Simulation summary

compound & space group & system & method & remark & result \\
\hline
N on O's site near the interface of amorphous HfO2 on amorphous InGaZn4O7 & - & 1.7 Å into the amorphous HfO2 from interface 2, at a site bonded to 3 Hf, Fermi level at the VBM of amorphous InGaZn4O7, against N2 molecules and O2 molecules & r²SCAN & one site in one model; not checked against measurements & E_form(q = +1) 3.70 eV; E_form(q = 0) 5.21 eV \\
GaAlAs2 (P-4m2) with a substitutional Cd concentration of 6.8×10²⁰/cm³ (6.25% of Ga lattice sites) & - & ordered alloy phase, periodic dopants in the neutral charge state, undoped r2SCAN lattice vectors, spin-orbit effects omitted & HSE06 on r²SCAN geometries & this method missed its lab check & calculated ΔEg on doping (host-like band edges) -0.059 eV \\
4H-SiC & P63mc & Ir on C's site, 4H polytype, quasi-cubic (k) C site, charge -1, Ir relaxed off the site, no free-carrier scattering, 1e20 defects/cm³ & r²SCAN + T-matrix and Boltzmann transport & this method missed its lab check on dopants that give free carriers; the defect's scattering is probably a little low & average rate of phonon scattering by defects at 2 THz from bond-stiffness changes alone 0.22 ns⁻¹; average rate of phonon scattering by defects at 3 THz from bond-stiffness changes alone 1.2 ns⁻¹; average rate of phonon scattering by defects at 4 THz from bond-stiffness changes alone 4.7 ns⁻¹; average rate of phonon scattering by defects at 6 THz from bond-stiffness changes alone 46 ns⁻¹; average rate of phonon scattering by defects at 8 THz from bond-stiffness changes alone 150 ns⁻¹; average rate of phonon scattering by defects at 12 THz from bond-stiffness changes alone 110 ns⁻¹ \\
amorphous indium gallium zinc oxide with an atomic ratio of In:Ga:Zn = 5:1:6 & - & In atom (bonded to 6 O; 3.68 Å from the defect) at an O vacancy holding one H (charge -1; as H on metal; the missing O was bonded to 2 In and 1 Ga; nearest metals Ga at 1.6 Å, In at 1.7 Å, In at 2.4 Å, Zn at 3.3 Å and Zn at 3.7 Å) & r²SCAN & not checked against measurements; a learned potential made the glass; it may ionize in a larger cell; metals trap two of the electrons, and in HSE06 such forms are almost never as stable as charge +1; without the cell's charged background, about 0.2 eV higher per unit of positive charge; with the core hole its sign may differ & ΔEB(In 1s, initial state) with respect to the pristine-film In average 0.02 eV; In 1s BE shift (initial state only, same atom, defective minus pristine) -0.11 eV \\